First-principles data

zinc iridium fluoride (ZnIrF7) [Imma]
functional: DFT (r2SCAN)
net magnetic moment μ: 0.00 μ_B/atom

Ca2C3 [C2/m]
functional: r2SCAN+rVV10
net magnetic moment μ: 0.00 μ_B/atom

CuSi2N3 [Cmc21]
functional: hybrid DFT (HSE06)
net magnetic moment μ: 0.00 μ_B/atom

rubidium manganese oxide (Rb2Mn5O10) [C2/m]
functional: DFT (r2SCAN)
net magnetic moment μ: 0.00 μ_B/atom

C2I13Cl5 [P1]
functional: r2SCAN+D4
net magnetic moment μ: 0.00 μ_B/atom

LaHSe [P63/mmc]
functional: DFT (r2SCAN)
net magnetic moment μ: 0.00 μ_B/atom

Y6Co2Bi [Immm]
functional: r2SCAN+rVV10
net magnetic moment μ: 0.08 μ_B/atom

titanium gallium germanide (TiGaGe) [I41/amd]
functional: DFT (r2SCAN)
net magnetic moment μ: 0.00 μ_B/atom

potassium lanthanum oxide (KLaO2) [R-3m]
functional: DFT (PBE)
net magnetic moment μ: 0.00 μ_B/atom

lanthanum zinc rhodium oxide (La2ZnRhO6) [P21/c]
functional: DFT (PBE)
net magnetic moment μ: 0.10 μ_B/atom

Lu-Pd-Al compound LuPdAl [Pnma]
functional: DFT (r2SCAN)
net magnetic moment μ: 0.00 μ_B/atom

cesium hydride (CsH7) [P213]
functional: DFT (r2SCAN)
net magnetic moment μ: 0.00 μ_B/atom

Ti6Nb2Se [P-62m]
functional: DFT (r2SCAN)
net magnetic moment μ: 0.00 μ_B/atom

cesium neptunium oxide (CsNpO4) [Cmcm]
functional: DFT (PBE)
net magnetic moment μ: 0.00 μ_B/atom

barium cobalt iron oxide (BaCoFe3O7) [P1]
functional: r2SCAN+U
net magnetic moment μ: 0.00 μ_B/atom

OsO2F [C2221]
functional: r2SCAN+rVV10
net magnetic moment μ: 0.00 μ_B/atom

HfGeF8 [C2/c]
functional: DFT (r2SCAN)
net magnetic moment μ: 0.00 μ_B/atom

thallium bromide (TlBr) [P42/nmc]
functional: r2SCAN+rVV10
net magnetic moment μ: 0.00 μ_B/atom

sodium uranium fluoride (Na3UF8) [I4/mmm]
functional: r2SCAN+U
remark: the magnetic order is undecided
net magnetic moment μ: 0.08 μ_B/atom

cesium thallium gallium fluoride (CsTl2GaF6) [P-1]
functional: hybrid DFT (HSE06)
net magnetic moment μ: 0.00 μ_B/atom

zirconium thallium boride (ZrTlB) [P63/mmc]
functional: DFT (r2SCAN)
net magnetic moment μ: 0.00 μ_B/atom

sodium gold bromide (NaAuBr4) [P-42c]
functional: hybrid DFT (HSE06)
net magnetic moment μ: 0.00 μ_B/atom

manganese iron cobalt phosphide (Mn3FeCo4P4) [Pm]
functional: DFT (PBE)
net magnetic moment μ: 0.92 μ_B/atom

Hf5Zn2O11F2 [P1]
functional: hybrid DFT (HSE06)
net magnetic moment μ: 0.00 μ_B/atom